Compound & System & Theory & Remark & (211) facet share of the total surface area [%] & (100) facet share of the total surface area [%] & (001) facet share of the total surface area [%] & (010) facet share of the total surface area [%] & (011) facet share of the total surface area [%] & (201) facet share of the total surface area [%] \\
\hline
the Wulff shape of antipolar orthorhombic (Pbca) HfO2 & long axis a, with water at a chemical potential of -1.0 eV from a free molecule's energy at 0 K, built from the faces (001), (010), (011), (100), (201), (210), (211) & r2SCAN+rVV10 & not checked against measurements & 27 & 8 & 6 & 5 & 15 & 11 \\